Computed values

We ran BEEF-vdW on the (001) face of Al₂AuMg₈ (space group Immm, no. 71) (21.4 Å film) and found that its surface energy σ is 0.8 J/m².

When the (100) face of Ni₅CoRh₄ (space group C2/m, no. 12) (6.4 Å film) is calculated with DFT-HSE06 (remark: doubtful: it includes the strain energy of another functional's geometry), the surface energy σ is 1.8 J/m².